{"formula": "TlUV2O8", "sg": "P-3m1, No. 164", "xc": "r2SCAN+U", "modulus of the U atomic spin moment with SO coupling [μ_B]": 0.83, "net spin moment μS from a spin-orbit calculation [μB per formula unit]": 0.93}
{"formula": "Ta2MnCo9", "sg": "P4/mmm, No. 123", "xc": "r²SCAN", "modulus of the Ta atomic spin moment with SO coupling [μ_B]": 0.27, "modulus of the Mn atomic spin moment with SO coupling [μ_B]": 3.51, "net spin moment μS from a spin-orbit calculation [μB per formula unit]": 13.10}
{"formula": "ordered VTe1.5Se0.5", "sg": "Pm, No. 6", "xc": "r2SCAN+rVV10", "modulus of the V atomic spin moment with SO coupling [μ_B]": 1.49}
{"formula": "Rb2Pa2UTe6", "sg": "C2/m", "xc": "r2SCAN+rVV10", "modulus of the Pa atomic spin moment with SO coupling [μ_B]": 1.17, "modulus of the U atomic spin moment with SO coupling [μ_B]": 2.57, "net spin moment μS from a spin-orbit calculation [μB per formula unit]": 5.74}
{"formula": "Rb2NaPuBr6", "sg": "P21/c", "xc": "r2SCAN+rVV10", "modulus of the Pu atomic spin moment with SO coupling [μ_B]": 4.64, "net spin moment μS from a spin-orbit calculation [μB per formula unit]": 4.86}
{"formula": "Lu3Ir2Hg", "sg": "P4/mmm, No. 123", "xc": "r²SCAN", "modulus of the Ir atomic spin moment with SO coupling [μ_B]": 0.17}
{"formula": "Li4Ba2InSb3", "sg": "P-4m2", "xc": "r2SCAN+rVV10", "modulus of the In atomic spin moment with SO coupling [μ_B]": 0.15, "net spin moment μS from a spin-orbit calculation [μB per formula unit]": 0.99}
{"formula": "Na2Cu2PuTe4", "sg": "C2/m, No. 12", "xc": "r2SCAN+rVV10", "modulus of the Pu atomic spin moment with SO coupling [μ_B]": 4.48}